Computed values

* MgO, $\mathrm{O_{i}}$, in its lowest form at each charge: DD-r2SCAN (remark: not checked against measurements) (−2/0) level relative to the valence band maximum 6.23 eV, pressure coefficient of the (0/-2) transition level relative to the valence band maximum 46 meV/GPa, pressure coefficient of the (0/-2) transition level relative to the conduction band, as depth below the CBM 19 meV/GPa
* rhombohedral MoS$_{2}$, $\mathrm{Ru_{Mo}}$: DD-RSH-CAM (remark: less sure for a partly filled d or f shell) (0/+1) level relative to the valence band maximum 0.33 eV, (0/+1) level's depth below the conduction band minimum 1.05 eV